Sr₃AsBr₃ (space group Pm-3m) was studied in r2SCAN, where its electron effective mass equals 0.41 mₑ.

Within PBE+D3(BJ), an isolated sheet of Zn₂PBr (space group P3m1) (2 layers) (remark: doubtful: the gap is so narrow that the bands may be crossed or inverted) is found to have a calculated lowest direct bandgap of 0.036 eV.

Within LDA, a sheet of 3R-NbS2 (space group R3m) (1 layer) is found to have an average DOS within approximately ±0.2 eV of the Fermi level of 0.853 states/eV per atom.

Within PET-OMat-S (machine-learned potential), MnFe₂ (space group P-3m1) is found to have a bulk modulus B of 188 GPa.

PdCo₃Si₈ (space group Cmmm) was studied in r²SCAN+rVV10 (remark: doubtful: it includes the strain energy of another functional's geometry), where its E_form equals -0.37 eV atom⁻¹.

a B20 nickel monosilicide(110) slab (space group P2₁3) (9.5 Å film) was studied in PBEsol, where its DOS at the Fermi level equals 0.391 states/eV per atom.

BiSb₃SeTe₅ (space group R3m) was studied in r²SCAN+D3(BJ), where its calculated largest spacing between adjacent energy levels near the Fermi level equals 0.400 eV and its calculated energy gap between occupied and unoccupied states equals 0.400 eV.

Mo2Si3C5 (space group R3m) was studied in AM05, where its average DOS within approximately ±0.4 eV of the Fermi level equals 0.349 states/eV per atom.

The (110) surface of L10 AuCu (space group P4/mmm) (4.0 Å film) was studied in PBE, where its average DOS within approximately ±0.2 eV of the Fermi level equals 0.343 states/eV per atom.

Within PBEsol, an isolated sheet of silicon carbide (SiC) (space group P-6m2) (1 layer) is found to have a calculated band gap of 2.51 eV. Experiment gives bulk SiC (α, P63mc) a band gap of 3.03 eV (0 K).

Within r2SCAN, O substituting for N (site 4 of 4) in Ta3W3N4 (space group P4mm) (25% O) is found to have an average DOS within approximately ±0.4 eV of the Fermi level of 0.317 states/eV per atom.

A sheet of 4H-SnS2 (space group P63mc) (3 layers) was studied in LDA (remark: doubtful), where its E_vac − E_VBM equals 6.75 eV. Experimentally, SnS2 (P-3m1) has an ionisation energy of 6.44 eV (single crystal, 300 K, slight surface contamination, possible band bending, XPS).